DFT results

Q: What does r²SCAN give for a neutral missing In atom in orthorhombic Sc<sub>2</sub>InGaN<sub>4</sub> [Pmmm, No. 47] (32-site supercell)?
A: The average displacement of first-nearest-neighbor atoms away from the defect site is 0.117 Å and the largest displacement magnitude among host-lattice atoms is 0.137 Å.

Q: What does r²SCAN give for a neutral missing Al atom in tetragonal Co<sub>2</sub>AlGe [P4/mmm, No. 123] (32-site supercell)?
A: The average displacement of first-nearest-neighbor atoms away from the defect site is -0.026 Å and the largest displacement magnitude among host-lattice atoms is 0.110 Å.